{"formula": "Sr2SnO4", "sg": "P42/ncm, no. 138", "case": "Zn substituting for Sn (Zn_Sn), 1 in 4", "xc": "r2SCAN+rVV10", "remark": "doubtful: the moment doesn't fit the electron count, so bands are partly filled on this k-mesh", "net spin magnetic moment per cell [μ_B]": 1.778, "maximum site-projected spin moment [μ_B]": 0.397}
{"formula": "Ca2Pt6Si3", "sg": "P31m, no. 157", "case": "neutral Ca vacancy defect (Vac_Ca), 33-atom cell", "xc": "r2SCAN+SOC", "density of states N(E) averaged over approximately EF ± 0.4 eV [states/eV per atom]": 0.388}
{"formula": "ordered Cd0.2Hg0.4Zn0.4Te", "sg": "C2, no. 5", "case": "(100) surface, 15.0 Å film", "xc": "PBEsol", "surface energy γ [J m-2]": 0.46}
{"formula": "LaLu3W6O24", "sg": "P1, no. 1", "xc": "r2SCAN", "E_form [eV atom⁻¹]": -2.84}
{"formula": "MgIrP", "sg": "P31m, no. 157", "case": "neutral P vacancy defect (Vac_P) (next to 6 Ir and 3 Mg), 27-atom cell", "xc": "r2SCAN+rVV10", "density of states N(E) averaged over approximately EF ± 0.4 eV [states/eV per atom]": 0.236}
{"formula": "Mg2Y6C", "sg": "C2/m, no. 12", "case": "(001) surface, 22.7 Å film", "xc": "PBEsol", "surface energy γ [J m-2]": 1.01}
{"formula": "ScRu2P2", "sg": "I4/mmm, no. 139", "case": "(100) surface, 6.0 Å film", "xc": "HISS", "remark": "doubtful: it includes the strain energy of another functional's geometry", "surface energy γ [J m-2]": 2.31}
{"formula": "Cr8Rh", "sg": "I4/mmm, no. 139", "xc": "r2SCAN", "density of states N(E) averaged over approximately EF ± 0.4 eV [states/eV per atom]": 0.935}
{"formula": "Y9Zn2Ga", "sg": "Cmmm", "xc": "PET-MAD-S 1.6 (machine-learned potential)", "E_form [eV atom⁻¹]": -0.24}
{"formula": "ordered WS0.5Se1.5", "sg": "P3m1, no. 156", "case": "neutral Se-on-S antisite defect (Se_S) (site 2 of 2), 48-atom cell", "xc": "HSE06", "theoretical largest gap near EF [eV]": 1.167, "theoretical highest occupied to lowest unoccupied eigenvalue gap [eV]": 1.167}
{"formula": "InGa6P5As2", "sg": "R3m, no. 160", "case": "neutral P vacancy defect (Vac_P) (site 1 of 5), 42-atom cell", "xc": "HSE06", "remark": "doubtful", "net spin magnetic moment per cell [μ_B]": 0.500, "maximum site-projected spin moment [μ_B]": 0.056}
{"formula": "BaMg2Ti2O7", "sg": "Cmm2, no. 35", "xc": "r2SCAN", "remark": "doubtful", "hole conductivity effective mass (directional harmonic mean) [mₑ]": 1.593}
{"formula": "TiTaW2Mo4", "sg": "R-3m, no. 166", "xc": "r2SCAN+rVV10", "density of states N(E) averaged over approximately EF ± 0.4 eV [states/eV per atom]": 0.618}
{"formula": "Cu2HgSiS4", "sg": "Pmn21", "case": "Nb substituting for Si, 1 in 4", "xc": "LDA", "remark": "doubtful: it includes the strain energy of another functional's geometry", "substitution energy E_sub [eV]": 0.41}
{"formula": "Rb2PdF3Br", "sg": "Amm2, no. 38", "xc": "SevenNet-0 (machine-learned potential)", "B0 [GPa]": 17}
{"formula": "Ni3Ti-type TiPd3", "case": "vanadium substituting for Ti (site 2 of 2), 1 in 12", "xc": "SevenNet-0 (machine-learned potential)", "substitution energy E_sub [eV]": 1.39}